Simulation summary

| formula | space group | case | theory | remark | E<sub>form</sub> [eV] |
|---|---|---|---|---|---|
| rhombohedral Ti<sub>2</sub>Te<sub>3</sub> | R-3 | neutral Ti vacancy (V<sub>Ti</sub>) (8-fold site), 30-atom host supercell, Te-rich regime | HSE06 hybrid DFT | doubtful: it includes the strain energy of another functional's geometry | -1.1 |